crystal & space group & case & method & minimum N-Si distance [angstrom] & off-center displacement of N from the vacancy at the nearest ideal V site [angstrom] \\
\hline
vanadium disilicide (VSi$_2$) & #180 & one N atom captured by the V monovacancy, N coordinated by 4 Si & DFT-r2SCAN & 1.77 & 1.20 \\